At the MACE-MPA-0 (machine-learned potential) level, PbSbAsO6 (P312) shows a minimum optical phonon frequency ω_min at the Γ point (imaginary modes negative) of 73.00 cm^-1.

At the rVV10 level, C11H24Cl6In2Te2 (P-1) shows a minimum optical phonon frequency ω_min at the Γ point (imaginary modes negative) of 22.07 cm^-1.

According to PBEsol, Ru4IrCoSi2 (P-4m2) has a minimum optical phonon frequency ω_min at the Γ point (imaginary modes negative) of -102.7 cm^-1.

At the PBEsol level, NaLaHf₂O₆ (sodium lanthanum hafnium oxide) (R3) shows a minimum optical phonon frequency ω_min at the Γ point (imaginary modes negative) of 75.08 cm^-1, a direction-averaged optical dielectric constant of 4.583, a long-wavelength index of refraction (isotropic average) of 2.141 and a birefringence Δn (ne − no) of -0.045.

According to GFN1-xTB (tight binding), Cu₈Ru intermetallic (I4/mmm) has a minimum optical phonon frequency ω_min at the Γ point (imaginary modes negative) of 74.75 cm^-1.

According to PBEsol, Ba4RhAg3 (R-3m) has a minimum optical phonon frequency ω_min at the Γ point (imaginary modes negative) of 35.81 cm^-1.

According to GFN1-xTB (tight binding), SiSn (P63mc) (+3% biaxial strain in the (0001) plane) has a minimum optical phonon frequency ω_min at the Γ point (imaginary modes negative) of 27.08 cm^-1.

At the PBEsol level, PtCoAl intermetallic (P6̄2m) shows a minimum optical phonon frequency ω_min at the Γ point (imaginary modes negative) of 67.44 cm^-1.

According to PET-OMat-S (machine-learned potential), half-Heusler NbIrGe (F4̄3m) has a minimum optical phonon frequency ω_min at the Γ point (imaginary modes negative) of 191.3 cm^-1.

According to PET-OMat-S (machine-learned potential), Mg4ZrTiFe2Rh8 (I4/mmm) has a minimum optical phonon frequency ω_min at the Γ point (imaginary modes negative) of 113.7 cm^-1.

According to MACE-MPA-0 (machine-learned potential), V₂WNb₂ intermetallic (R3̄m) has a minimum optical phonon frequency ω_min at the Γ point (imaginary modes negative) of 140.0 cm^-1.

According to MACE-MPA-0 (machine-learned potential), AgFeRh₄Al₂ intermetallic (P4/mmm) has a minimum optical phonon frequency ω_min at the Γ point (imaginary modes negative) of 100.8 cm^-1.

According to PET-OMat-S (machine-learned potential), Li₂MgGeTe₄ (I4̄) has a minimum optical phonon frequency ω_min at the Γ point (imaginary modes negative) of 42.91 cm^-1.

According to HSE06, InGeSb (R3m) has a minimum optical phonon frequency ω_min at the Γ point (imaginary modes negative) of 42.15 cm^-1.

At the MACE-MPA-0 (machine-learned potential) level, Al₃Mo₁₃ intermetallic (Amm2) shows a minimum optical phonon frequency ω_min at the Γ point (imaginary modes negative) of 117.1 cm^-1.

According to PET-OMAD-S (machine-learned potential), InB₃PBi₃ (Pmm2) has a minimum optical phonon frequency ω_min at the Γ point (imaginary modes negative) of 38.41 cm^-1.